Computed values

formula & space group & method & remark & mixing enthalpy with respect to C2/m Mg₃CoF₈ and C2/m Zn₃CoF₈ [meV/atom] \\
\hline
MgZn2CoF8 & P-1 & r2SCAN+rVV10 & doubtful: it includes the strain energy of another functional's geometry & 1.608 \\